We ran harmonic transition-state theory on rev-vdW-DF2 on the surface reaction Rh(CH₂CHCH₂)₃_ads → Rh(CH₂CHCH₂)₂(CH₂CHCH)_ads + H_ads on Rh(111) with 10.2 × 10¹⁴ cm⁻² of preadsorbed O (lateral cell area: 1.57 nm²) (remark: this method missed its lab check on clean surfaces' barriers; any barrier to entering the layer is left out; may be too fast, as any rise to the separated fragments isn't counted) and found that its log10(sr) at 300 °C, with sr the reactive sticking coefficient without blocking by the layer is 0.0.

When the reaction Ru(C2H5)Cp(CO)2* → Ru(cyclo[CCHCHCHCH])(C2H5)(CO)2* + H* on Ru(10-15) precovered with 8.9 O per nm² (lateral cell area: 1.69 nm²) is calculated with harmonic transition-state theory on optB88-vdW//rev-vdW-DF2 (remark: the same calculation in rev-vdW-DF2 missed its lab check on clean surfaces' barriers; the layer has a lower arrangement that the search missed; the layer rearranges into a higher form than its reference, and a lower one may exist; the search may have missed a lower arrangement of the layer; may be too fast, as any rise to the separated fragments isn't counted), the log10(sr) at 300 °C, with sr the reactive sticking coefficient without blocking by the layer is 0.0.

When the conversion of surface-bound CH₃OH to surface-bound CH₂OH and one H adatom on Mo(110) with acac preadsorbed at an areal density of 2.3 nm⁻² (1.75 nm² cell, acac: acetylacetonate) is calculated with harmonic transition-state theory on r²SCAN+rVV10//rev-vdW-DF2 (remark: the same calculation in rev-vdW-DF2 missed its lab check on clean surfaces' barriers; the layer has a lower arrangement that the search missed; the barrier may be too high, as the path starts above the reactants' lowest state; any barrier to entering the layer is left out), the log10(sr) at 300 °C, with sr the reactive sticking coefficient without blocking by the layer is -3.7.

We ran harmonic transition-state theory on rev-vdW-DF2 on the reaction Ir(C2H4)2(Cp)* → Ir(cyclo[CCHCHCHCH])(C2H4)2* + H* on Ir(211) precovered with 7.7 CO per nm² (lateral cell area: 1.82 nm²) (remark: this method missed its lab check on clean surfaces' barriers; the barrier may be far too high, as the top wasn't joined to the reactant; any barrier to entering the layer is left out; no saddle, as the path falls straight to the products; may be too fast, as any rise to the separated fragments isn't counted) and found that its log10(sr) at 300 °C, with sr the reactive sticking coefficient without blocking by the layer is -1.9.